Simulation summary

At the r2SCAN+rVV10 level, orthorhombic perovskite silver niobate (space group No. 57) shows a shear modulus of 51 GPa and a Young's modulus of 137 GPa.
According to r2SCAN+rVV10, Sb(BO₃)(TeO₃) (space group No. 143) has a magnetic moment of 0.00 μB/atom.
According to r2SCAN, PrCr₂Si₂C (space group No. 123) has a volume of 14.7 Å³/atom.
According to HSEsol, BiAsO₃ (space group No. 9) has a theoretical least direct gap of 3.92 eV, a density of 6.49 g/cm³ and an energy above competing phases of 84 meV/atom.